Simulation summary

## K3IF8 [I4/mmm]
r²SCAN shifted to the HSE06 gap + spin-orbit coupling results
refractive index in the long-wavelength limit: 1.62
electronic contribution to the dielectric constant: 2.62
589 nm refractive index: 1.65
zero-frequency electronic birefringence Δn(0): 0.001
birefringence at a wavelength of 589 nm: 0.001
Abbe no.: 25

## ZrTaSi [Pnma]
DFT-r2SCAN results
maximum ρλ over the transport axes: 29.5 ×10⁻¹⁶ Ω m²

## C13H10N2O6S [P-1]
r²SCAN+rVV10 results
E_above_hull: 337 meV/atom
cohesive energy of the solid: 5.06 eV atom⁻¹
mass per unit volume: 1.73 g/cm^3

## La2MgH8 [Immm]
DFT-r2SCAN results
main component Vzz of the EFG tensor at La: -4.61 ×10²¹ V/m²
ηQ(La): 0.89
abs(CQ) for La: 22.9 MHz
max. NQR freq. (La): 4.49 MHz
main component Vzz of the EFG tensor at Mg: 2.10 ×10²¹ V/m²
ηQ(Mg): 0.25

## Cs2KNiBr6 [P-3m1]
r²SCAN+U+rVV10 results
abs(CQ) for K: 3.34 MHz
max. NQR freq. (K): 1.67 MHz
main component Vzz of the EFG tensor at Ni: 0.06 ×10²¹ V/m²
ηQ(Ni): 0.00
abs(CQ) for Ni: 0.250 MHz
max. NQR freq. (Ni): 0.125 MHz

## MgCrIr2 [P4/mmm]
DFT-r2SCAN results
D(EF): 0.26 per eV per atom

## HfPt3Al [C2/m]
DFT-r2SCAN results
average Bader volume per Hf atom: 11.5 Å^3
average Bader volume per Pt atom: 21.4 Å^3
average Bader volume per Al atom: 6.3 Å^3

## NaCa3OsO6 [R-3c]
r²SCAN shifted to the HSE06 gap results
no(589 nm): 2.21
nc(589 nm): 2.18

## La4Pd12Sn [Im-3m]
DFT-r2SCAN results
real part of the dielectric function at 633 nm: 9.3
imaginary permittivity ε″ at 633 nm: 16

## Ra2MnPuO6 [Fmmm]
r²SCAN+U results
energy offset ΔE to the next same-spin valence band: 0.34 eV

## Y4ZrAl5 [P4/mmm]
DFT-r2SCAN results
reflectivity for light of wavelength 450 nm: 57 %
reflectivity for light of wavelength 550 nm: 60 %
reflectivity for light of wavelength 633 nm: 61 %
reflectivity for light of wavelength 650 nm: 61 %

## VNi12Ge3 [P4/mmm]
DFT-r2SCAN results
elastic shear modulus: 102 GPa
tensile modulus: 265 GPa
Poisson's ratio (μ): 0.30
mass per unit volume: 9.20 g/cm^3
bulk modulus under hydrostatic loading: 220 GPa
AU: 0.31

## La2CuSiN [P21/m]
DFT-r2SCAN results
absorptive part ε2 of the interband dielectric function averaged from 800 to 2500 nm: 15

## inverse perovskite Ba3GeO [Pnma]
r²SCAN+rVV10 results
electron effective mass along the b axis: 0.26 m_e
electron effective mass me* along the a direction: 0.59 m_e
effective electron mass in the c direction: 1.2 m_e

## Li3Mn3TiO8 [P-1]
r²SCAN+U results
net magnetization: 0.31 T

## AgSb2TeSe3 [R-3m]
r²SCAN+rVV10 results
volume: 28.6 Å^3/atom

## Fe2P5O15 [Pc]
r²SCAN+U results
incompressibility: 74 GPa

## ScZn2 [P63/mmc]
DFT-r2SCAN results
elastic shear modulus: 59.2 GPa
tensile modulus: 146 GPa
Poisson's ratio (μ): 0.23
mass per unit volume: 5.89 g/cm^3
bulk modulus under hydrostatic loading: 91.8 GPa
AU: 0.00

## SrDy2O4 [Pnma]
DFT-r2SCAN results
elastic constant C44: 74.3 GPa
elastic constant C55: 62.3 GPa
elastic constant C66: 61.3 GPa

## C32H18F20O6U [P-1]
r²SCAN+rVV10 results
H–C nearest-neighbor distance: 1.09 angstrom
C–O nearest-neighbor distance: 1.31 angstrom
C–F nearest-neighbor distance: 1.33 angstrom
U–O nearest-neighbor distance: 1.99 angstrom

## ScMgPd4In2 [R-3m]
DFT-r2SCAN results
D(EF): 0.33 per eV per atom

## HfNiGa [P-62m]
DFT-r2SCAN results
maximum ρλ over the transport axes: 364 ×10⁻¹⁶ Ω m²

## La3Mg3Ga8 [Immm]
DFT-r2SCAN results
incompressibility: 66 GPa

## K2MoH7 [C2/c]
DFT-r2SCAN results
elastic constant C46: -2.5 GPa

## SrAs2 [P2_1/m]
r²SCAN+rVV10 results
maximum ρλ over the transport axes: 505 ×10⁻¹⁶ Ω m²

## LaPt4Sn [F-43m]
DFT-r2SCAN results
small-sphere absorption in water over the 400–700 nm range: 12 μm²/μm³
small-sphere absorption in water over the 700–1350 nm range: 4.7 μm²/μm³

## Ca3Zn4Sn2 [C2/m]
DFT-r2SCAN results
real part of the dielectric function at 633 nm: -5.7
imaginary permittivity ε″ at 633 nm: 26

## LaY2Pd [P4/mmm]
DFT-r2SCAN results
average Bader volume per La atom: 38.0 Å^3
average Bader volume per Y atom: 21.4 Å^3
average Bader volume per Pd atom: 31.9 Å^3

## Ag3FeF7 [Cm]
r²SCAN+U shifted to the HSE06 gap results
refractive index in the long-wavelength limit: 2.25
electronic contribution to the dielectric constant: 5.06
589 nm refractive index: 1.21
zero-frequency electronic birefringence Δn(0): 1.035
birefringence at a wavelength of 589 nm: 1.209
E_onset (direct absorption, α = 1/μm): 1.00 eV

## TlLaOSe [C2/m]
r²SCAN+rVV10 results
theoretical energy band gap: 1.16 eV

## ScInSeS [R3m]
DFT-r2SCAN results
Pugh ratio (K/G): 1.57
longitudinal wave velocity: 3.55 km s⁻¹
transverse wave speed cT: 2.08 km s⁻¹
average sound velocity: 2.31 km s⁻¹
TD: 237 K
lower limit of lattice thermal conductivity: 0.51 W/(m K)

## ZrBr2 [R3m]
r²SCAN+rVV10 results
volume: 24.9 Å^3/atom